Computed values

Crystal; System; Method; Remark; ²⁹Si Fermi contact term [MHz]; Anisotropic ²⁹Si hyperfine constant b (A∥ = a + 2b) [MHz]
low quartz (O2Si); Ge–C defect pair (GeSi–CSi), charge +1, spin 1/2, about C1 symmetry, nucleus: Si with 4 O at 1.61 to 1.62 Å, 3.49 Å from the atom with the most spin; HSE06 hybrid DFT; the isotropic part lacks core polarization; 1.88; -0.45